Computed values

Within DFT-HSE06, a neutral vanadium-on-Ir antisite defect in IrV3Zr2 (P6_3/mmc, hexagonal) (36 atoms/cell) is found to have a density of states within about 0.4 eV of the Fermi level of 0.755 states/eV per atom.

Within HSE06+D3(BJ), Bi2Te3-type indium(III) telluride (R-3m, rhombohedral) is found to have a density of states within about 0.4 eV of the Fermi level of 0.198 states/eV per atom.

A neutral Sb vacancy in C2SbSc4Sn (P-6m2, hexagonal) (32 atoms/cell) was studied in DFT-HSE06, where its density of states within about 0.4 eV of the Fermi level equals 0.291 states/eV per atom.

Co at the Zn position (5-fold site) in AgAu4Sr2Zn3 (C222, orthorhombic) (1 out of 9) was studied in r²SCAN+rVV10, where its density of states within about 0.4 eV of the Fermi level equals 0.389 states/eV per atom, its spin polarisation near the Fermi level equals -3.54 %, its net spin moment of the cell equals 1.926 μB and its largest spin moment on one atom equals 1.989 μB.

RuBiAs (P21/c) was studied in vdW-DF2, where its density of states within about 0.4 eV of the Fermi level equals 0.674 states/eV per atom.

Within OFR2, CoPd7Pt (Imm2) is found to have a density of states within about 0.4 eV of the Fermi level of 1.207 states/eV per atom, a spin polarisation near the Fermi level of -21.12 % and a largest spin moment on one atom of 2.195 μB.

Within rev-vdW-DF2, Au4CaMgY2 (R-3m, rhombohedral) is found to have a density of states within about 0.4 eV of the Fermi level of 0.565 states/eV per atom.

Within SOGGA, TiTaRu4Al2 (P4/mmm) is found to have a density of states within about 0.4 eV of the Fermi level of 0.634 states/eV per atom.

Within DFT-HSE06, Sn substituting for Ga (site 1 of 3) in La2Rh3PdGa4 (C222) (1 in 12) is found to have a density of states within about 0.4 eV of the Fermi level of 0.494 states/eV per atom.

Ge substituting for Si in FeCoSi (Pnma) (1 in 8) was studied in OFR2, where its density of states within about 0.4 eV of the Fermi level equals 0.908 states/eV per atom, its spin polarisation near the Fermi level equals -40.41 %, its net spin moment of the cell equals 19.57 μB and its largest spin moment on one atom equals 2.214 μB.

Within HSEsol, F at the Cl position (site 2 of 2) in AgCl6Na2Pb (R3, rhombohedral) (1 out of 24) (remark: doubtful: the cells may differ in a second way, such as a distortion that only some of them made, so their differences needn't come from the stated change) is found to have a density of states within about 0.4 eV of the Fermi level of 0.167 states/eV per atom.

CuTaTiV3 (R3m, rhombohedral) was studied in r²SCAN+SOC, where its density of states within about 0.4 eV of the Fermi level equals 1.117 states/eV per atom.